We ran DFT (r2SCAN) on Sc₆MgBi₂ (space group P6̄2m) and found that its volume is 24.6 Å³ per atom.
When La₄AgAu₃ (space group Pm) is calculated with DFT (r2SCAN), the volume is 27.8 Å³ per atom.
We ran DFT (r2SCAN) on Sc₈Ru₂Sn (space group Imm2) and found that its volume is 21.4 Å³ per atom.
When DyAl3 (space group P63/mmc) is calculated with DFT (r2SCAN), the volume is 19.1 Å³ per atom.